DFT results

[LDA] CsRbPdHgI6 (space group I-4m2) (remark: doubtful: it includes the strain energy of another functional's geometry): energy of mixing from Cs2PdHgI6 and Rb2PdHgI6 in the I4/mmm structure = -4.401 meV/atom